DFT results

We ran r2SCAN on the (10-10) facet of TiRuP [P-62m] (outermost layer TiRuP, subsurface Ru) and found that its work function Φ is 4.40 eV.
We ran HSE06 on a chemically disordered alloy of Ge<sub>0.938</sub>Fe<sub>0.062</sub>Se<sub>2</sub> [I-42d] and found that its calculated band-gap energy is 0.34 eV.
We ran r2SCAN on the (101) facet of Tm(SeO<sub>3</sub>)Cl [Pnma] (outermost layer O (out of SeO), subsurface Se (out of SeO) and Cl, from the bulk band edges) (remark: 4f levels left out) and found that its EA is 3.05 eV.
When Cl<sub>i</sub> diffusion in GaN (1- charge state) is calculated with RPA+ on HSE06's orbitals (remark: this method missed its lab check), the E<sub>mig</sub> (within the (0 0 1) plane) is 1.25 eV.
When magnesium incorporated on the gallium sublattice in RbGaCr<sub>2</sub>O<sub>8</sub> [C2/m] is calculated with r²SCAN with HSE06 band edges (remark: further charges may be stable), the PL FWHM (300 K, electron capture, initial charge 0) is 0.53 eV.
When a vacancy on the oxygen sublattice in tetragonal BaTiO<sub>3</sub> (site 1b at 0.5 0.5 0.04) is calculated with HSE06 (remark: further charges may be stable; By its imaginary polar vibration the perfect crystal would distort at 0 K, and these numbers are for the undistorted form), the PL band width W(300 K) for hole capture by the +1 state is 0.64 eV.
We ran r²SCAN+rVV10 with HSE06 band edges on bromine incorporated on the selenium sublattice in beta-InSe (in the growth that favours it most) and found that its ΔH<sub>f</sub> (E<sub>F</sub> = E<sub>VBM</sub> + E<sub>g</sub>/2) is 0.59 eV.
We ran r²SCAN+rVV10 with HSE06 band edges on P on S's site in RbYS2 [R-3m] (in the growth that favours it most) and found that its ΔH<sub>f</sub> (E<sub>F</sub> = E<sub>VBM</sub> + E<sub>g</sub>/2) is 1.35 eV.
We ran r²SCAN+U on MgV<sub>2</sub>O<sub>5</sub> [Cmcm] and found that its V/N is 12.6 Å3/atom.
We ran r2SCAN on the (100) facet of YCoAl<sub>2</sub> [Cmcm] (outermost layer YCoAl<sub>2</sub>, subsurface YCoAl<sub>2</sub>) and found that its shift of the outer Y atoms toward the vacuum, relative to the slab midplane is -0.10 angstrom, its shift of the outer Co atoms toward the vacuum, relative to the slab midplane is -0.12 angstrom and its shift of the outer Al atoms toward the vacuum, relative to the slab midplane is -0.04 angstrom.
When the (10-10) facet of Na3As-type Na<sub>3</sub>P (outermost layer half a plane of Na, subsurface Na<sub>2</sub>P, from the bulk band edges) is calculated with HSE06, the VBM depth below vacuum is 2.92 eV.
When the (111) surface of YTe2 [P4/nmm] (ending in Y over Te) is calculated with r²SCAN+rVV10, the surface energy σ is 0.45 J/m^2.
We ran r2SCAN on ScPtZn [Cmcm] and found that its E<sub>f</sub> is -1.01 eV per atom.
When the (01-12) facet of μ-W<sub>6</sub>Fe<sub>7</sub> (outermost layer half a plane of Fe, subsurface W, Fe and W<sub>2</sub>Fe<sub>2</sub>) is calculated with r2SCAN, the local magnetic moment of the topmost Fe atoms is 3.04 μ_B.
When Li on Be's site in Be2TeSe [I-42d] is calculated with r²SCAN with HSE06 band edges (remark: further charges may be stable), the ZPL position for electron capture by a center of charge 0 is 2.46 eV.
We ran r²SCAN with HSE06 band edges on Ga on Al's site in MgTiIrAl [F-43m] (in the growth that favours it most) and found that its defect formation energy at the valence band maximum (q = 0) is 0.03 eV.
We ran r²SCAN+rVV10 with HSE06 band edges on a vacancy on the selenium sublattice in MgZnTeSe [R3m] (in the growth that favours it most) and found that its defect formation energy at the valence band maximum (q = +2) is 0.71 eV, its defect formation energy at the valence band maximum (q = +1) is 1.68 eV, its defect formation energy at the valence band maximum (q = 0) is 2.13 eV, its defect formation energy at the valence band maximum (q = -1) is 4.34 eV and its defect formation energy at the valence band maximum (q = -2) is 7.01 eV.
We ran HSE06 on magnesium incorporated on the scandium sublattice in ScWN<sub>3</sub> [R3c] and found that its (3+/-) level relative to the valence band maximum is 1.17 eV and its (3+/-) level's depth below the conduction band minimum is 1.27 eV.
We ran r2SCAN on the (010) facet of Ba<sub>2</sub>SrPt [Pnna] (outermost layer half a plane of Sr, subsurface Ba) and found that its work function Φ is 2.34 eV.
We ran HSE06 on the (100) surface of Ca6NbO8 [Fm-3m] (ending in O over Ca4O2, from the bulk band edges) and found that its EA is 0.69 eV.
We ran r²SCAN+rVV10 on the (041) facet of TiTe<sub>5</sub> [Cmcm] (outermost layer Te, subsurface Te, half a plane of Ti, Te, 2 Te, Te and 2 Te) and found that its shift of the outer Te atoms toward the vacuum, relative to the slab midplane is 0.04 angstrom.
We ran r2SCAN on the (100) facet of marcasite-type NiSe<sub>2</sub> (outermost layer half a plane of Ni, subsurface Se, from the bulk band edges) and found that its VBM depth below vacuum is 5.09 eV.
When Hf on Si's site next to Mg on Si's site in β-Si3N4 [P63/m] is calculated with r2SCAN, the (0/-) level relative to the valence band maximum is -0.05 eV and the (-/2-) level relative to the valence band maximum is 1.03 eV.
We ran HSE06 on fluorine incorporated on the sulfur sublattice in Ag<sub>3</sub>TaS<sub>4</sub> [P-43m] and found that its (+/0) level relative to the valence band maximum is 1.75 eV, its (+/0) level's depth below the conduction band minimum is 1.03 eV, its (0/-) level relative to the valence band maximum is 1.97 eV and its (0/-) level's depth below the conduction band minimum is 0.81 eV.
When the nitrogen self-interstitial in BeGeN<sub>2</sub> [Pna2<sub>1</sub>] is calculated with r²SCAN with HSE06 band edges, the (2+/+) level relative to the valence band maximum is 0.51 eV, the (2+/+) level's depth below the conduction band minimum is 4.52 eV, the (+/0) level relative to the valence band maximum is 1.90 eV, the (+/0) level's depth below the conduction band minimum is 3.12 eV, the (0/-) level relative to the valence band maximum is 2.71 eV and the (0/-) level's depth below the conduction band minimum is 2.32 eV.
When the (101) facet of YScCu [Pnma] (outermost layer YCu, subsurface Y) is calculated with r2SCAN, the shift of the outer Cu atoms toward the vacuum, relative to the slab midplane is -0.45 angstrom and the shift of the outer Y atoms toward the vacuum, relative to the slab midplane is -0.07 angstrom.
We ran r²SCAN with HSE06 band edges on antisite strontium on the gallium sublattice in Sr<sub>3</sub>Ga<sub>2</sub>P<sub>4</sub> [C2/c] (in the growth that favours it most) and found that its ΔH<sub>f</sub> (E<sub>F</sub> = E<sub>VBM</sub> + E<sub>g</sub>/2) is 1.87 eV.
We ran r²SCAN with HSE06 band edges on antisite silicon on the magnesium sublattice in chalcopyrite MgSiP<sub>2</sub> [I-42d] (in the growth that favours it most) (remark: further charges may be stable) and found that its defect formation energy at the valence band maximum (q = +2) is -1.17 eV, its defect formation energy at the valence band maximum (q = +1) is 0.10 eV and its defect formation energy at the valence band maximum (q = 0) is 1.75 eV.
We ran r²SCAN with HSE06 band edges on the cadmium self-interstitial in Ca<sub>9</sub>CdO<sub>10</sub> [C2/m] (in the growth that favours it most) (remark: further charges may be stable) and found that its ΔH<sub>f</sub> (E<sub>F</sub> = E<sub>VBM</sub> + E<sub>g</sub>/2) is 6.45 eV.
We ran r2SCAN on a chemically disordered alloy of TaNbN (50% Ta) [P-6m2] and found that its mixing energy is -2.9 meV per atom, its interaction parameter of mixing Ω<sub>mix</sub> is -0.023 eV per shared site, its crystal density is 11.59 g/cm^3 and its excess volume over the linear Vegard interpolation between end members is 0.0 %.
We ran r²SCAN+rVV10 on the (001) facet of Sc<sub>4</sub>GeTe<sub>4</sub> [C2/m] (outermost layer Te, subsurface Sc) and found that its surface energy σ is 0.43 J/m^2.
We ran r2SCAN on a neutral vacancy on the arsenic sublattice in ThCr2Si2-type SrRh<sub>2</sub>As<sub>2</sub> (As-rich) and found that its defect formation energy without geometry optimisation is 2.12 eV and its net magnetic moment change Δμ is 0.0 μ_B.